First-principles data

Calculations on La1 Pt2 Y1 [Amm2, no. 38] with r²SCAN yield a unit cell dimension a of 4.524 Å, a b of 3.877 Å, a c lattice constant of 10.80 Å, a mass per unit volume of 10.83 g/cm^3, a mean nearest-neighbour distance of 2.957 Å and a minimum distance from Y to its nearest neighbors of 2.996 Å.
With r²SCAN, we obtain for Pb3S2Se [C2/c] (-1.6% biaxial strain in the (001) plane) a unit cell dimension a of 7.278 Å, a b of 12.63 Å, a c lattice constant of 7.496 Å, a mass per unit volume of 7.793 g/cm^3, a mean nearest-neighbour distance of 2.972 Å and a minimum distance from S to its nearest neighbors of 2.945 Å.
With r²SCAN, we obtain for Si1 Ti5 [Cmmm, no. 65] a unit cell dimension a of 3.907 Å, a b of 12.98 Å, a c lattice constant of 3.813 Å, a mass per unit volume of 4.593 g/cm^3, a mean nearest-neighbour distance of 2.731 Å and a mean separation ⟨d⟩ between silicon and its 12 closest neighbors of 2.815 Å.
With r²SCAN, we obtain for TaNbCu3Al3 [P4mm] a unit cell dimension a of 3.845 Å, a c lattice constant of 7.917 Å, a mass per unit volume of 7.738 g/cm^3, a mean nearest-neighbour distance of 2.632 Å, a minimum distance from Cu to its nearest neighbors of 2.558 Å and a d_max from Cu to its first coordination shell of 2.920 Å.